Formula, Space group, Method, Result
RbHgSiTe3, C2/m, r2SCAN+rVV10, cell volume per atom 35 Å3/atom
Sr2MgIr3As4, P-4m2, DFT-r2SCAN, wavelength at the reflectance minimum 400 nm; reflectance at the dip minimum 27 %